First-principles data

At the HSE06 hybrid DFT level, La₇ScTi₈Sb₈O₄₈ (P312) shows a density of 5.46 g/cm³ and an energy above competing phases of 21 meV/atom.
At the r2SCAN meta-GGA level, Ta₂CN (P6₃/mmc) shows a shear modulus of 206 GPa and a Young's modulus of 514 GPa.
According to r²SCAN+rVV10, Ba₄TiBi₄ (P4̄2₁c) has a net magnetic moment of 0.0 μB per atom.
At the DFT (PBEsol) level, Cs₃Pt₂Se₄ (C2/c) shows a density of 5.86 g/cm³, an energy above competing phases of 44 meV/atom and a states at Fermi level of 0.80 per eV per atom.
At the RPBE against the same mixture relaxed again level, Mo₃Pd₂₅In₄ (Fm3̄m) (compare: mixture) shows an energy in RPBE above the mixture of its competing phases of 41 meV per atom.
According to the study of a defect (r²SCAN, along one configuration coordinate), an As-on-Se substitution in Zn₃Ge₂Se₄S₃ (C222₁) has a width of the defect's emission band at half its height, at 300 K of 0.41 eV and a defect's Huang-Rhys factor of 27.9.
According to r2SCAN meta-GGA, SrLaCuTe₃ (Pnma) has a density of 5.77 g/cm³, an energy above competing phases of 19 meV/atom and a cohesive energy of 4.21 eV/atom.
According to r²SCAN+rVV10, B₄AsP₃ (P6₃mc) has a net magnetic moment of 0.0 μB per atom.